Within DFT-r2SCAN, Ca2Pt2Al (Immm) (+1.5% uniaxial strain along [001]) is found to have a D(E) averaged from about 0.2 eV below to about 0.2 eV above EF of 0.380 states/eV per atom, an E(ε) − E(0) of 1.338 meV per atom and a uniaxial stress σ (positive in tension) of 1.316 GPa.

Within DFT-r2SCAN, ReCl6 (P-31m) is found to have a D(E) averaged from about 0.2 eV below to about 0.2 eV above EF of 0.491 states/eV per atom, a spin polarization near the Fermi level of 99.76 % and a highest spin magnetic moment among all atomic sites of 0.933 μ_B.

Gd2BiO2 (I4/mmm) (+3% shear strain between [001] and [100]) was studied in DFT-HSE06, where its D(E) averaged from about 0.2 eV below to about 0.2 eV above EF equals 0.107 states/eV per atom, its spin polarization near the Fermi level equals -1.52 %, its highest spin magnetic moment among all atomic sites equals 6.931 μ_B, its E(ε) − E(0) equals 1.328 meV per atom and its shear stress component equals 0.679 GPa.

Within HSE12, W2Mn4GeSi (P4/mmm) is found to have a D(E) averaged from about 0.2 eV below to about 0.2 eV above EF of 0.099 states/eV per atom, a Voigt–Reuss–Hill shear modulus of 145.2 GPa, a modulus of elasticity (Hill average) of 373.1 GPa, a second-order elastic constant C11 of 505.1 GPa, a second-order elastic constant C12 of 207.6 GPa and a second-order elastic constant C13 of 156.5 GPa.

Sc3Pd2Ag (P4/mmm) was studied in DFT-PBEsol, where its D(E) averaged from about 0.2 eV below to about 0.2 eV above EF equals 0.757 states/eV per atom.

Within DFT-PBEsol, Co3Ni (P-6m2) (at 4 GPa) is found to have a D(E) averaged from about 0.2 eV below to about 0.2 eV above EF of 0.964 states/eV per atom, a Fermi velocity averaged over the Fermi surface of 3.021 10⁵ m/s, a spin polarization near the Fermi level of -67.86 %, a highest spin magnetic moment among all atomic sites of 1.588 μ_B and an orbital moment m_orb of the most strongly magnetic element of 0.065 μ_B.

Within optB88-vdW, Ca2Pd3AgGa4 (P-4m2) is found to have a D(E) averaged from about 0.2 eV below to about 0.2 eV above EF of 0.513 states/eV per atom.

Within DFT (LDA), SnGeSi2N4 (I-4) is found to have a D(E) averaged from about 0.2 eV below to about 0.2 eV above EF of 0.150 states/eV per atom.